DFT (r2SCAN) predicts that Sc3Mo8N16 [P63/mmc, No. 194] has a ΔEf of -0.89 eV/atom.

PET-OMat corrected by r2SCAN, by classical dynamics gives orthorhombic NdGaO3 (element: O, temperature: 1200, vacancies: 2) a log10 of the O tracer diffusion coefficient (or its upper bound) at 1200 K with 2% O vacancies, from MD with a DFT-corrected potential of -6.15 cm²/s, a log O-ion conductivity (or upper bound) at 1200 K with 2% O vacancies of -0.58 log₁₀ of S/cm and an Arrhenius barrier E_act for O diffusion at a vacancy fraction of 2% on O sites, by MD with a DFT-corrected force field of 0.36 eV.

DFT (r2SCAN) gives Ba3NiCu2(041) surface [Cmcm, No. 63] (no spin) a vacuum work function of 2.35 eV.

DFT (r2SCAN) gives defect pyrochlore CsW2O6 a density ρ of 7.18 g/cc, a decomposition energy ΔEd (compound minus competing phases) of 28 meV/atom, a cohesive energy of 6.09 eV/atom and a density of states at the Fermi energy of 0.49 per eV per atom.

the study of adsorption in HSE06+D4 (starting from r2SCAN's structures) gives the (001) surface of CuFeS2 [P-4m2] (slab: large) an E_ads of CO (HSE06+D4) of -0.04 eV.

DFT (r2SCAN) predicts that DyNi4As2 [P42/mnm, No. 136] has a ΔEf of -0.66 eV/atom.

DFT (r2SCAN) predicts that Sr2MgGeO5 [Ima2, No. 46] has a ΔEf of -2.65 eV/atom.

HSE06+D3 gives Cu2BeSiTe4 [I-42m, No. 121] a net magnetic moment μ of 0.00 Bohr magnetons per atom.

DFT (r2SCAN) gives LiRhAl2 [Cmme, No. 67] a ΔEf of -0.68 eV/atom.

DFT (r2SCAN) gives Zr4MoC5 [I4/m, No. 87] a volume per atom of 12.4 Å³/atom.

DFT (r2SCAN) predicts that BiCdSbO6 [P312, No. 149] has a volume per atom of 13.5 Å³/atom.

DFT (r2SCAN) gives Hf5Pb2C4 [P-3m1, No. 164] a density ρ of 12.06 g/cc, a decomposition energy ΔEd (compound minus competing phases) of 47 meV/atom, a cohesive energy of 7.00 eV/atom and a density of states at the Fermi energy of 0.27 per eV per atom.

DFT (r2SCAN) predicts that Ca6SnO8(211) surface [Fm-3m, No. 225] (remark: on (211), next to Ca and O) has a final-state energy for H2 dissociation onto adjacent sites (r2SCAN) of -0.76 eV.

r2SCAN+rVV10 gives CoZr16Br31 [R3m, No. 160] (remark: the magnetic order is undecided) a net magnetic moment μ of 0.04 Bohr magnetons per atom.

DFT (r2SCAN) gives YPtSbO6 [P-31c, No. 163] a net magnetic moment μ of 0.00 Bohr magnetons per atom.

DFT (r2SCAN) predicts that Lu3Ni2 [C2/m, No. 12] (remark: the magnetic order is undecided) has a maximum local moment m_max of 0.04 μB, a saturation magnetisation μ_0M_s of 0.03 T, an unsigned degree of spin polarisation at EF of 15 % and a lowest energy among non-FM spin configurations, referenced to FM of 4 meV per magnetic atom.

DFT (r2SCAN) predicts that Nb3ReAu2(001) surface [P2/m, No. 10] (remark: on (001), next to Au) has a H2O dissociation barrier starting from the gas-phase molecule at the r2SCAN level of 1.31 eV, a r2SCAN H2O* dissociation barrier of 1.57 eV, an ETS for H2O dissociation in r2SCAN of 1.31 eV and a final-state energy for H2O dissociation onto adjacent sites (r2SCAN) of 0.84 eV.

As measured, KTa0.5Nb0.5O3 (alloy) has a band gap of 3.6 eV. hybrid DFT (HSE06) gives ordered KTa0.5Nb0.5O3 [Amm2, No. 38] a computed band gap of 3.47 eV.

DFT (r2SCAN) predicts that Sc2Ta2Ni2Pt3 [I4/mmm] has a net magnetic moment μ of 0.00 Bohr magnetons per atom.

DFT (r2SCAN) predicts that Ni8Cu3ZnGa2Ge5 [Amm2] has a computed band gap of 0.00 eV.

DFT-PBEsol predicts that YZrN2 [R-3m, No. 166] has a volume per atom of 12.9 Å³/atom.

r2SCAN+rVV10 gives Be2Se3 [Cm, No. 8] (no spin) a volume per atom of 19.6 Å³/atom.

a learned potential, on slabs that it relaxed and DFT didn't gives MgIr2Ge [Fm-3m, No. 225] a ⟨γ⟩_Wulff (MLIP-relaxed slabs, not DFT-relaxed) of 1.53 J m-2, an area fraction of the dominant facet family in the Wulff shape (MLIP-relaxed slabs, no DFT relaxation) of 99 %, a flatness of the equilibrium crystal shape from slabs relaxed with a machine-learning potential rather than DFT of 1, an elongation of the Wulff polyhedron based on surface slabs relaxed by a machine-learned force field instead of DFT of 1 and a sphericity of the equilibrium crystal shape from slabs relaxed with a machine-learning potential rather than DFT of 0.91.

hybrid DFT (HSE06) predicts that MgTiN2 [Fd-3m, No. 227] has a volume per atom of 9.7 Å³/atom.

DFT (r2SCAN) gives a He interstitial defect (He_i) in Na3VO4 [Imma, No. 74] a net cell magnetic moment change ΔM for one added He atom of 0.00 μB.

DFT (r2SCAN) gives Cd7(BO3)4 [P21/c, No. 14] a computed band gap of 1.66 eV.

optB86b-vdW gives BaCdSi [P4/nmm, No. 129] a net magnetic moment μ of 0.00 Bohr magnetons per atom.

DFT (r2SCAN) gives La5O5(O2)3 [Cm, No. 8] a ΔEf of -2.88 eV/atom.

r2SCAN+rVV10 gives Mg3TeSe2 [Imm2, No. 44] a computed band gap of 2.66 eV.

DFT (r2SCAN) gives Au3Ti8N6 [P63/mmc, No. 194] a ΔEf of -1.50 eV/atom.

DFT (r2SCAN) gives cubic spinel CdCr2O4(311) surface a surface energy per unit area of 1.66 J m-2.

r2SCAN+rVV10 gives Cs3YF6(201) surface [Ia-3, No. 206] a surface energy per unit area of 0.37 J m-2.